Computed values

r2SCAN+rVV10 predicts that tetragonal Na$_2$Tl$_4$SCl$_4$ (P4/mnc, no. 128) has a mass per unit volume of 5.85 g/cm3, a formation energy with respect to competing phases of 112 meV/atom and a cohesive energy of 3.05 eV atom⁻¹. r2SCAN+D4 predicts that triclinic PI$_4$Cl$_3$ (P$\bar{1}$, no. 2) has a mass per unit volume of 3.35 g/cm3. r2SCAN predicts that cubic LiTaOsSn (F$\bar{4}$3m, no. 216) has a mass per unit volume of 13.07 g/cm3 and a cohesive energy of 5.57 eV atom⁻¹. r2SCAN gives monoclinic GaB$_2$AsO$_6$ (C2, no. 5) a mass per unit volume of 3.39 g/cm3 and a cohesive energy of 5.59 eV atom⁻¹.